DFT results

formula  symmetry  theory  mean distance between the yttrium site and the 6 closest atoms [angstrom]
monoclinic N3Sc2Y  P21/m  r2SCAN meta-GGA  2.379
monoclinic yttrium orthoaluminate  P21/m  r2SCAN meta-GGA  2.275
Y2Hf2O7  C2/m  HSE06 hybrid DFT  2.282
monoclinic ordered Sc0.5In0.5YN2  C2/m  r2SCAN meta-GGA  2.395
monoclinic InN4Sc2Y  P2/m  DFT (PBEsol)  2.362
monoclinic GaN2Y  P2/m  r2SCAN meta-GGA  2.362